Simulation summary

Calculations on tetragonal SrTiN2(001) on top of kesterite-type Cu2ZnSnS4(100) with r²SCAN+rVV10 yield a work of separation (WoS) of 0.659 J m⁻², a minimum interfacial distance of 2.95 Å and a potential step due to the interface dipole of -2.26 eV.